an O vacancy with added Cl near the interface of SiO2 on Si3N4 (0.2 Å into the amorphous Si3N4 from interface 1) was studied in HSE06 hybrid DFT (remark: one site in one model; a metastable level; this method missed its lab check), where its Et − Ev (+1/0), a-Si3N4 equals 2.49 eV.

Within HSE06 hybrid DFT, near-interfacial H_i defect in an a-Al2O3/a-Si3N4 stack (1.1 Å into the amorphous Si3N4 from interface 2, bonded to 1 O at charge +1, bonded to 1 Al + 1 Si at charge -1) (remark: one site in one model; its depth differs with its charge; this method missed its lab check) is found to have an Et − Ev (+1/-1), a-Si3N4 of 1.75 eV, a depth of the (+1/-1) defect level below the conduction band edge of amorphous Si3N4 of 2.70 eV, an Et − Ev (+1/-1), a-Al2O3 of 3.89 eV and a depth of the (+1/-1) defect level below the conduction band edge of amorphous Al2O3 of 1.55 eV.